Calculated properties

cubic Ti6Sn2O in Fm-3m, neutral Ti self-interstitial (Ti_i), periodic cell with 36 atoms; SG4; density of states N(E) averaged over approximately EF ± 0.4 eV 1.035 states/eV per atom
NaLi3Be4Sb4 in I4mm; hybrid DFT (HSE06); volume 18.9 Å³ per atom
ZnInPS in R3m, (11-20) surface, 12.0 Å film; hybrid DFT (HSE06); computed band gap Eg 2.31 eV
WMo3P6As2 in Cm, Te substituting for P (site 2 of 6), 1 in 18; SOGGA; density of states N(E) averaged over approximately EF ± 0.4 eV 0.212 states/eV per atom
hexagonal UAu2 in P6/mmm, (10-10) surface, slab thickness = 16.6 Å; DFT (PBEsol) (remark: not the ground state); density of states N(E) averaged over approximately EF ± 0.2 eV 1.778 states/eV per atom; electron spin polarization in an energy window around EF 76.78 %; maximum atom-resolved spin moment 2.461 μ_B
monoclinic Pt3SeS5 in Cm, freestanding sheet, layer count 2; rVV10 (remark: doubtful); electron band mass 0.38 m0
tetragonal Ca2PdIn8 in P4/mmm, Ti on the Ca site (Ti_Ca), x_Ti = 12.5%; HSE03; density of states N(E) averaged over approximately EF ± 0.4 eV 0.403 states/eV per atom
rhombohedral CaZn3RuO6 in R-3c; DFT (r2SCAN) (remark: doubtful: the cell and its end members may not have kept one structure); mixing enthalpy with respect to R-3c Ca4RuO6 and R-3c Zn4RuO6 66.06 meV/atom
tetragonal AgIn3As2S2 in P-4m2, Se on the As site (Se_As), on 1 of 8 sublattice sites; PET-OMat-S (machine-learned potential); ΔE_sub -0.39 eV
CoNi4 in C2/m; DFT (PBEsol); net spin moment 0.83 μB per atom
tetragonal TiAgZnIn in P4mm, (110) surface, slab thickness = 6.3 Å; hybrid DFT (HSE06) (remark: doubtful: it includes the strain energy of another functional's geometry); surface energy per unit area 1.24 J/m2
tetragonal Ca6TaO8 in I4/mmm; DFT (PBEsol); density of states N(E) averaged over approximately EF ± 0.4 eV 0.291 states/eV per atom
monoclinic Ti2NbPd8 in C2/m, (001) surface, slab thickness = 12.0 Å; optB88-vdW; density of states N(E) averaged over approximately EF ± 0.2 eV 0.633 states/eV per atom
monoclinic Mg2SnZnO4 in Pm; optB88-vdW; computed largest eigenvalue gap in the neighborhood of the Fermi level 1.504 eV; computed occupied-unoccupied gap 1.504 eV
La2Ni3AlGe4 in C222; LAK; density of states N(E) averaged over approximately EF ± 0.4 eV 0.394 states/eV per atom
WPd3, (100) slab, t_film ≈ 9 Å, surface ∥ parent {0001}_hex, Au replacing the outermost Pd; hybrid DFT (HSE06); density of states N(E) averaged over approximately EF ± 0.2 eV 0.568 states/eV per atom